hydroxylated anatase TiO2(001), with 4.7 terminal OH per nm², Ti atom (in C6H18N3Ti; bonded to 3 N, and to O of the surface) of the adsorbed product of the step O-H* + Ti(NMe2)4 → O-Ti(NMe2)3* + HNMe2, coverage 0.78 per nm² / r²SCAN+rVV10 (remark: the real surface's full reconstruction is left out; the product may have lower forms) / bond length d(Ti-N) 1.88 angstrom / Ti–O(surf) bond length 1.96 angstrom / height relative to the topmost heavy atom of the surface before adsorption 2.0 angstrom